Fe2PtCo (I4/mmm) (on the lattice of Fe2PtPd) was studied in PBEsol, where its Drude plasma energy (along c) equals 5.443 eV, its resistivity times mean free path, ρλ (mean over directions) equals 7.082 10⁻¹⁶ Ω m², its resistivity times mean free path, ρλ (in the basal plane) equals 6.279 10⁻¹⁶ Ω m² and its resistivity times mean free path, ρλ (along c) equals 9.516 10⁻¹⁶ Ω m².